Computed values

BEEF-vdW on rescaled rev-vdW-DF2 geometries gives Pt substituting for one Si atom at a depth of 4.9 Å in Ni/Si-terminated NiSi(111) (axis convention b < a < c) (remark: the same calculation in rev-vdW-DF2 missed its lab check on pure metals) a reaction energy ΔE for host + Pt(s) → Pt-substituted host + Si(s) of 1.22 eV. BEEF-vdW on rescaled rev-vdW-DF2 geometries gives Sn in place of one Ir atom 2.2 Å below the stepped Ir(211) surface (remark: the same calculation in rev-vdW-DF2 missed its lab check on pure metals) an energy change on replacing one iridium atom with tin (source: solid α-tin, sink: solid iridium) of 0.33 eV and an energy change on moving the impurity to this site from an equivalent site 4.6 Å below the surface of -0.42 eV. RPBE on rescaled rev-vdW-DF2 geometries gives a single As_Sc defect 4.8 Å beneath the Sc-terminated ScSi(010) surface (axes c < a < b) (remark: the same calculation in rev-vdW-DF2 missed its lab check on pure metals) a ΔE for host + AsH3(g) → host with As in place of one Sc + 3/2 H2(g) + Sc(s) of 2.48 eV. r2SCAN+rVV10 on rescaled rev-vdW-DF2 geometries gives Cu in place of one Ta atom 2.2 Å below the Ta(110) surface (remark: the same calculation in rev-vdW-DF2 missed its lab check on pure metals) a reaction energy ΔE for host + Cu(s) → Cu-substituted host + Ta(s) of 1.01 eV and an energy change on moving the impurity to this site from an equivalent site 4.6 Å below the surface of 0.30 eV. rev-vdW-DF2 predicts that the Ti_Co defect 3.8 Å beneath the Si-terminated (111) surface of CoSi2 (remark: this method missed its lab check on pure metals; the thin clean slab is slightly more stable with its upper planes slid; metastable, as the impurity lies lower away from the site) has an E_f(Ti_Co) vs. solid Ti and FM bulk Co of 1.67 eV. DFT (r2SCAN) gives amorphous Ru37Ta37N26 with one Ru atom replaced by Rh (averaged over sites) (remark: not checked against measurements; a learned potential made the glass; only 2 sites gave a value) an E_sub (vs. bulk Rh and bulk Ru) of -0.31 eV. r2SCAN+rVV10 on rescaled rev-vdW-DF2 geometries gives the O_Ti defect 4.0 Å beneath the Al-terminated (110) surface of Al3Ti (O does not stay on-site when relaxed) (remark: the same calculation in rev-vdW-DF2 missed its lab check on pure metals) a substitutional formation energy E_f (μ_O from gaseous H2O minus H2, μ_Ti from bulk solid Ti) of 1.51 eV. BEEF-vdW on rescaled rev-vdW-DF2 geometries predicts that I in place of one Rh atom in the top plane of the stepped Rh(211) surface (I relaxes off the site) (remark: the same calculation in rev-vdW-DF2 missed its lab check on pure metals) has a reaction energy for substituting I for Rh, consuming HI(g) and yielding ½ H2(g) and Rh(s) of -1.86 eV and an energy change on moving the impurity to this site from an equivalent site 4.5 Å below the surface of -4.22 eV. r2SCAN+rVV10 on rescaled rev-vdW-DF2 geometries predicts that one F dopant at a first-layer Mo lattice site of the Mo(110) slab (F does not stay on-site when relaxed) (remark: the same calculation in rev-vdW-DF2 missed its lab check on pure metals; metastable, as the impurity lies lower away from the site) has a reaction energy for substituting F for Mo, consuming HF(g) and yielding ½ H2(g) and Mo(s) of -0.21 eV and an energy change on moving the impurity to this site from an equivalent site 4.4 Å below the surface of -3.98 eV. r2SCAN+rVV10 on rescaled rev-vdW-DF2 geometries predicts that F substituting for one Ir atom at a depth of 2.3 Å in Al/Ir-terminated IrAl(110) (F does not stay on-site when relaxed) (remark: the same calculation in rev-vdW-DF2 missed its lab check on pure metals) has a reaction energy for substituting F for Ir, consuming HF(g) and yielding ½ H2(g) and Ir(s) of 2.40 eV and an energy change on moving the impurity to this site from an equivalent site 4.4 Å below the surface of -0.60 eV. RPBE on rescaled rev-vdW-DF2 geometries predicts that substitutional Ru at a site 2.5 Å below the Cu(110) surface (remark: the same calculation in rev-vdW-DF2 missed its lab check on pure metals) has a reaction energy ΔE for host + Ru(s) → Ru-substituted host + Cu(s) of 1.08 eV and an energy change on moving the impurity to this site from an equivalent site 3.7 Å below the surface of 0.18 eV. DFT (r2SCAN) gives amorphous Ta4N with one Ta atom replaced by Ag (averaged over sites) (remark: not checked against measurements; a learned potential made the glass) an E_sub (vs. bulk Ag and bulk Ta) of 1.85 eV. r2SCAN+rVV10 on rescaled rev-vdW-DF2 geometries predicts that substitutional W at the Mo site 2.4 Å below the Si-terminated (10-11) surface of hexagonal MoSi2 (remark: the same calculation in rev-vdW-DF2 missed its lab check on pure metals) has a reaction energy ΔE for host + W(s) → W-substituted host + Mo(s) of 0.55 eV and an energy change on moving the impurity to this site from an equivalent site 4.6 Å below the surface of 0.03 eV. BEEF-vdW on rescaled rev-vdW-DF2 geometries predicts that the Hf_Ta defect 1.3 Å beneath the Al-terminated (110) surface of Al3Ta (remark: the same calculation in rev-vdW-DF2 missed its lab check on pure metals) has a reaction energy ΔE for host + Hf(s) → Hf-substituted host + Ta(s) of -0.27 eV and an energy change on moving the impurity to this site from an equivalent site 4.0 Å below the surface of -0.14 eV. RPBE on rescaled rev-vdW-DF2 geometries gives Ga in place of one Rh atom 0.8 Å below the Si-terminated MnP-type RhSi(011) surface (axes b < a < c) (remark: the same calculation in rev-vdW-DF2 missed its lab check on pure metals) a ΔE for host + GaH3(g) → host with Ga in place of one Rh + 3/2 H2(g) + Rh(s) of 0.45 eV. rev-vdW-DF2 predicts that Si in place of one Ru atom 2.1 Å below the Al/Ru-terminated RuAl(110) surface (remark: this method missed its lab check on pure metals) has a reaction energy ΔE for host + Si(s) → Si-substituted host + Ru(s) of -0.04 eV and an energy change on moving the impurity to this site from an equivalent site 4.2 Å below the surface of -0.79 eV. rev-vdW-DF2 predicts that B in place of one W atom 5.1 Å below the Si-terminated tetragonal WSi2(112) surface (B relaxes off the site) (remark: this method missed its lab check on pure metals) has a ΔE for host + BH3(g) → host with B in place of one W + 3/2 H2(g) + W(s) of 3.34 eV. r2SCAN+rVV10 on rescaled rev-vdW-DF2 geometries gives Rh substituting for one Ni atom at a depth of 4.2 Å in Al/Ni-terminated NiAl(110) (remark: the same calculation in rev-vdW-DF2 missed its lab check on pure metals) an E_f(Rh_Ni) vs. solid Rh and FM bulk Ni of -0.70 eV. rev-vdW-DF2 gives the Zn_Ni defect 0.7 Å beneath the Si-terminated (111) surface of NiSi2 (Zn does not stay on-site when relaxed) (remark: this method missed its lab check on pure metals) an E_f(Zn_Ni) vs. solid Zn and FM bulk Ni of 1.88 eV and an energy change on moving the impurity to this site from an equivalent site 3.8 Å below the surface of -1.07 eV. rev-vdW-DF2 predicts that substitutional O at the Al site 2.2 Å below the Al/Rh-terminated RhAl(110) surface (O does not stay on-site when relaxed) (remark: this method missed its lab check on pure metals; metastable, as the impurity lies over 1 eV lower away from the site) has a substitutional formation energy E_f (μ_O from gaseous H2O minus H2, μ_Al from bulk solid Al) of 5.53 eV and an energy change on moving the impurity to this site from an equivalent site 4.3 Å below the surface of 0.34 eV. rev-vdW-DF2 predicts that one Sb dopant at a first-layer Pd lattice site of the Pd(111) slab (remark: this method missed its lab check on pure metals) has a ΔE for host + SbH3(g) → host with Sb in place of one Pd + 3/2 H2(g) + Pd(s) of -4.05 eV and an energy change on moving the impurity to this site from an equivalent site 4.5 Å below the surface of -0.63 eV. rev-vdW-DF2 gives one Hf dopant at a first-layer Pt lattice site of the Pt(111) slab (remark: this method missed its lab check on pure metals) a reaction energy ΔE for host + Hf(s) → Hf-substituted host + Pt(s) of -3.95 eV and an energy change on moving the impurity to this site from an equivalent site 4.6 Å below the surface of 0.66 eV. rev-vdW-DF2 gives Ru in place of one Ni atom in the top plane of the ferromagnetic Ni(111) surface (remark: this method missed its lab check on pure metals) an E_f(Ru_Ni) vs. solid Ru and FM bulk Ni of 0.56 eV and an energy change on moving the impurity to this site from an equivalent site 4.0 Å below the surface of 0.03 eV. rev-vdW-DF2 predicts that N in place of one Ru atom 2.1 Å below the Ru(0001) surface (N relaxes off the site) (remark: this method missed its lab check on pure metals) has a ΔE for host + NH3(g) → host with N in place of one Ru + 3/2 H2(g) + Ru(s) of 3.58 eV and an energy change on moving the impurity to this site from an equivalent site 4.2 Å below the surface of -0.52 eV.